DFT results

| Compound | Symmetry | System | Functional | Remark | Result | measured |
|---|---|---|---|---|---|---|
| TiNbC₂ | R3m | - | TM | - | mean atomic volume 11 Å³/atom | - |
| GaAl₃N₃As | P3m1 | - | r²SCAN+rVV10 | - | ρ 4.077 g cm⁻³; average nearest-neighbor distance 1.965 Å; a-axis length 3.050 Å; cell length c 13.53 Å; mean distance between the arsenic site and the 7 closest atoms 2.976 Å | - |
| Mg₆PtIn₂ | P6̄2m | - | DFT-PBEsol | - | ΔEf -0.3 eV per atom | - |
| Al₂SnSe | I4̄2d | - | DFT-r2SCAN | doubtful | effective mass of electrons 0.11 m_0 | - |
| Sc₅YN₆ | P2/m | - | DFT-r2SCAN | - | bulk modulus 202 GPa | - |
| InGa5Bi6 | P3m1 | - | DFT-PBEsol | - | bulk modulus 40 GPa | - |
| La₂Ni₂Sn | Immm | - | HISS+SOC | - | mean atomic volume 22 Å³/atom | - |
| RbCaCO₃F | P6̄m2 | - | RPA@r²SCAN | - | ΔEf -2.6 eV per atom | - |
| VCrIr3Mn3 | P-6m2 | +2% uniaxial strain along [11-20] | DFT-PBEsol | - | mean ε_trans -0.555 % | - |
| Fe2NiPd | Cmmm | on the lattice of Fe2PtPd | DFT-HSE06 | - | near-Fermi-level density of states (DOS, window half-width ≈ 0.2 eV) 0.278 states/eV per atom; spin polarization P close to the Fermi level -19.94 %; maximum atom-resolved spin moment 3.538 Bohr magnetons | - |
| NaAuS | Cmcm | - | DFT-PBEsol | - | theoretical lowest direct bandgap 2.123 eV | - |
| In₄SbPBi₂ | I4̄ | - | MACE-MPA-0 (machine-learned potential) | - | ΔEf -0.1 eV per atom | - |
| NiSi₂ | Fm3̄m | +3.6% biaxial strain parallel to (111) | DFT-r2SCAN | - | lowest zone-center optical phonon frequency (negative if imaginary) 266.6 cm-1; basal-plane ρe-ph at room temperature 11.89 μΩ-cm; phonon-induced electrical resistivity in the c direction at room temperature 13.52 μΩ-cm; λ 0.312; conduction-electron mean free path at room temperature 11.92 nm | unstrained NiSi2 (Fm-3m): resistivity = 50 μΩ cm (approximate value, silicide formed at 750 C), resistivity = 50 μΩ cm (approximate) |
| Zr₃VRu₄ | Im3̄m | - | DFT-PBEsol | - | magnetization M 0.1 μB/atom | - |
| Sr₂AgMg | P4/mmm | lattice fixed to that of Sr₂AgZn | DFT-r2SCAN | - | average nearest-neighbor distance 3.336 Å; mean distance between the magnesium site and the 8 closest atoms 3.456 Å | - |
| TaZr2 | Cmmm | - | r²SCAN+D3(BJ) | - | ΔEf 0.2 eV per atom | - |